Density, by material and method

beta-brass (CuZn) (Pm-3m): lab: 8.32 g/cm³ (zhanghengite, calculated from X-ray cell) | calculated: r2SCAN meta-GGA 8.61 g/cm³; DFT (PBE) 8.199 g/cm³; r2SCAN+rVV10 8.72 g/cm³; DFT (PBEsol) 8.69 g/cm³
Gd2C3 (I-43d): lab: 8.024 g/cm³ (X-ray); 8.02 g/cm³ | calculated: r2SCAN meta-GGA 8.02 g/cm³
TlCdF3 fluoroperovskite (Pm-3m): lab: 7.309 g/cm³ (perovskite (cubic), 298 K, X-ray) | calculated: HSEsol 7.38 g/cm³; r2SCAN+rVV10 7.37 g/cm³; DFT (PBE) 6.86 g/cm³; rev-vdW-DF2 7.11 g/cm³; HSE06 hybrid DFT 7.05 g/cm³; r2SCAN meta-GGA 7.24 g/cm³
Rb2O3 (I-43d): lab: 3.53 g/cm³ (D7_3) | calculated: DFT (PBE) 3.52 g/cm³